compound; system; functional; remark; result
reaction of TiCl₄ with HBr to form TiBrCl₃ and HCl in the gas phase; -; ωB97X-D3(BJ); -; "reaction entropy change ΔS at 298 K and a pressure of 1 bar 9.6 J/(mol K); reaction zero-point energy change ΔE_ZPE 0.8 kJ/mol"
the gas-phase oxidative addition RhCl3 + Si2H6 → Rh(SiH3)2Cl3; -; ωB97X-D3(BJ); "a ground state's spin is unsure; a species has a lower, rearranged form; an atom bridges the metal and another atom in the product; a species is a high-lying triplet, not what would really form"; "reaction entropy change ΔS at 298 K and a pressure of 1 bar -152.2 J/(mol K); reaction zero-point energy change ΔE_ZPE 9.8 kJ/mol"
ZrF₄ + CH₃CH(CH₃)OH → Zr(CH₃CH(CH₃)O)F₃ + HF (protonolysis, gas phase); -; ωB97X-D3(BJ); -; "reaction entropy change ΔS at 298 K and a pressure of 1 bar -9.9 J/(mol K); reaction zero-point energy change ΔE_ZPE -7.2 kJ/mol"
reaction of GeH₄ with HBr to form GeH₃Br and H₂ in the gas phase; -; ωB97X-D3(BJ); -; "reaction entropy change ΔS at 298 K and a pressure of 1 bar -10.1 J/(mol K); reaction zero-point energy change ΔE_ZPE -4.2 kJ/mol"
HfF₄ + SiHCl₃ → Hf(SiCl₃)F₃ + HF (silylation, gas phase); -; ωB97X-D3(BJ); an atom bridges the metal and another atom in the product; "reaction entropy change ΔS at 298 K and a pressure of 1 bar -1.4 J/(mol K); reaction zero-point energy change ΔE_ZPE -2.6 kJ/mol"
the gas-phase protolysis Rh(C2H4)2Cp + HBr → Rh(C2H4)2Br + CpH; -; ωB97X-D3(BJ); -; "reaction entropy change ΔS at 298 K and a pressure of 1 bar 32.9 J/(mol K); reaction zero-point energy change ΔE_ZPE 7.3 kJ/mol"
gas-phase reaction Ga(iPr-amd) + H2O → Ga(OH) + HiPr-amd; iPr-amd: N,N'-diisopropylacetamidinato; PBE0-D3(BJ); not checked against measurements; molar reaction entropy Δ_rS_m at 298 K and 1 bar 19 J/(mol K)
gas-phase ligand exchange Rh(C2H4)2(acac) + GeH4 → RhH(C2H4)2 + GeH3OC(CH3)(CHC(CH3)(O)); acac: acetylacetonate; ωB97X-D3(BJ); -; "reaction entropy change ΔS at 298 K and a pressure of 1 bar 64.1 J/(mol K); reaction zero-point energy change ΔE_ZPE -3.0 kJ/mol"
gas-phase ligand exchange between Sn(N(CH₃)₂)4 and BH₃ yielding SnH(N(CH₃)₂)3 and BH₂N(CH₃)₂; -; ωB97X-D3(BJ); -; "reaction entropy change ΔS at 298 K and a pressure of 1 bar 28.8 J/(mol K); reaction zero-point energy change ΔE_ZPE 9.6 kJ/mol"
the gas-phase protolysis MoF5I + HI → MoF4I2 + HF; -; ωB97X-D3(BJ); -; "reaction entropy change ΔS at 298 K and a pressure of 1 bar -9.0 J/(mol K); reaction zero-point energy change ΔE_ZPE 5.0 kJ/mol"
the gas-phase abstraction Ti(CH3)2Cp2 + OH → Ti(CH2)(CH3)Cp2 + H2O; -; ωB97X-D3(BJ); -; "reaction entropy change ΔS at 298 K and a pressure of 1 bar 13.2 J/(mol K); reaction zero-point energy change ΔE_ZPE -0.5 kJ/mol"
vapor-phase ligand metathesis of WH₂Cl₃ with AlH₃ giving WH₃Cl₂ and AlH₂Cl; -; ωB97X-D3(BJ); a structure keeps a stray imaginary mode; "reaction entropy change ΔS at 298 K and a pressure of 1 bar 4.2 J/(mol K); reaction zero-point energy change ΔE_ZPE 5.4 kJ/mol"
reaction of Ni(CH₂CHCH₂)₂ with HBr to form Ni(CH₂CHCH₂)Br and CH₃CHCH₂ in the gas phase; -; ωB97X-D3(BJ); -; "reaction entropy change ΔS at 298 K and a pressure of 1 bar 59.5 J/(mol K); reaction zero-point energy change ΔE_ZPE 10.2 kJ/mol"
the gas-phase protolysis Pt(CH3)CpCl2 + HCl → PtCpCl3 + CH4; -; ωB97X-D3(BJ); -; "reaction entropy change ΔS at 298 K and a pressure of 1 bar 9.8 J/(mol K); reaction zero-point energy change ΔE_ZPE 5.1 kJ/mol"
gas-phase abstraction Ti(CH3CH(CH3)O)4 + OH → Ti(CH3CH(CH2)O)(CH3CH(CH3)O)3 + H2O; -; ωB97X-D3(BJ); -; "reaction entropy change ΔS at 298 K and a pressure of 1 bar 13.9 J/(mol K); reaction zero-point energy change ΔE_ZPE -5.4 kJ/mol"
abstraction TiF₄(g) + GeH₃(g) → TiF₃(g) + GeH₃F(g); -; ωB97X-D3(BJ); -; "reaction entropy change ΔS at 298 K and a pressure of 1 bar 17.2 J/(mol K); reaction zero-point energy change ΔE_ZPE 4.7 kJ/mol"